vdW-DF2 gives W(NtBu)2(NMe2)2 adsorbed on W(110), with half a layer of O in threefold hollows (2×1) (adsorbed as the whole molecule, 0.59 per square nanometre) a shortest bond from adsorbate W to surface O of 2.33 Å.